Simulation summary

* B-Nb2O5 (C2/c, monoclinic), interstitial Cr atom (Cr_i): DFT (r2SCAN) (remark: a lower state may be missing) local magnetic moment on the Cr atom in charge state +5, within its PAW sphere 1.06 μ_B, local magnetic moment on the Cr atom in charge state +4, within its PAW sphere 1.84 μ_B, local magnetic moment on the Cr atom in charge state +3, within its PAW sphere 2.52 μ_B, local magnetic moment on the Cr atom in charge state +2, within its PAW sphere 2.40 μ_B, local magnetic moment on the Cr atom in charge state +1, within its PAW sphere 2.26 μ_B